DFT results

Crystal, System, Functional, Remark, Result
"hydroxylated monoclinic HfO2(-111) surface (2.3 terminal OH/nm², 2.3 bridging OH/nm²)", "C atom (bonded to 3 H and C; one of 3 alike) of intact adsorbed tBuOH, coverage 0.76 per nm²", PBEsol ΔSCF on r2SCAN+rVV10 geometries, "its lab check passed, but had no case like this", "C 1s core ionization energy (relative to the vacuum level of the surface with no adsorbate, calibrated using one experimental peak) 289.93 eV"
β-Si3N4(0001) with 6.0 NH2 and 6.0 NH per nm², "C atom (in a molecule with no bond to the surface; bonded to 3 H and O; one of 3 alike) of intact adsorbed SiPh(OMe)3, coverage 0.67 per nm²", r2SCAN ΔSCF on r2SCAN+rVV10 geometries, "its lab check passed, but had no case like this", "C 1s core ionization energy (relative to the vacuum level of the surface with no adsorbate, calibrated using one experimental peak) 291.28 eV"
(101) surface of α-cristobalite SiO2 with a single-silanol density of 4.9 nm⁻², "C atom (in C12H31GaN3; bonded to 3 H and C; C-C 1.51 Å) of reacted Ga(NEt2)3 (turned into C12H31GaN3 (with H from the slab, on O)), coverage 0.61 per nm²", PBEsol ΔSCF on r2SCAN+rVV10 geometries, "its lab check passed, but had no case like this; other products may be lower", "C 1s core ionization energy (relative to the vacuum level of the surface with no adsorbate, calibrated using one experimental peak) 291.10 eV"
"Al2O3 (amorphous, 7.2 surface F per nm²)", "C atom (bonded to 3 H and Si; C-Si 1.85 Å) of intact adsorbed SiMe2(NMe2)2, coverage 0.90 per nm²", PBEsol ΔSCF on r2SCAN+rVV10 geometries, "its lab check passed, but had no case like this; one small patch, and a learned potential made the glass; the surface is metastable, as it has a lower form", "C 1s core ionization energy (relative to the vacuum level of the surface with no adsorbate, calibrated using one experimental peak) 291.18 eV"
pristine Mo(110), "C atom (in C10H9Ni; bonded to H and 2 C, and to 3 Mo of the surface) of reacted NiCp2 (split into C10H9Ni (on Mo) and H (on Mo)), coverage 0.89 per nm²", PBEsol ΔSCF on r2SCAN+rVV10 geometries, "its lab check passed, but had no case like this; other products may be lower", "binding energy of the C 1s photoemission line (zero at the Fermi level, calibrated using one measured line) 284.64 eV"